crystal	space group	system	theory	remark	axial ⁹¹Zr hyperfine coupling b (A∥ = a + 2b) [MHz]
monoclinic ZrO2	P21/c	C on O's site next to Ge on Zr's site, charge +1, spin 1/2, on the O site with 4 Zr at a mean 2.21 Å, about C1 symmetry, nucleus: Zr with 7 O at 2.01 to 2.43 Å, 3.39 Å from the atom with the most spin	r²SCAN on HSE06 geometries	this charge is never the stable one; the isotropic part lacks core polarization; in a test radical the isotropic part was over 25% off the all-electron value	-1.73
HfZrO4	Pc	La on Zr's site next to Ta on Hf's site, polar orthorhombic phase, Hf and Zr in alternate (001) planes, charge -1, spin 1/2, about C1 symmetry, nucleus: Zr with 7 O at 2.04 to 2.26 Å, 3.45 Å from the atom with the most spin	r²SCAN on HSE06 geometries	hardly checked against measurements for such a metal; the isotropic part lacks core polarization; in a test radical the isotropic part was over 25% off the all-electron value	-0.55
monoclinic HfO2	-	Ti at the Hf position adjacent to Zr at the Hf position, charge -2, spin 1, about C1 symmetry, nucleus: Zr with 7 O at 1.96 to 2.31 Å, part of the defect, 3.91 Å from the atom with the most spin	HSE	hardly checked against measurements for such a metal; the isotropic part lacks core polarization	0.42